Y2Au2Bi [P4/mbm] by HSE12 -> electronic density of states near the Fermi level (within about 0.2 eV) 0.402 states/eV per atom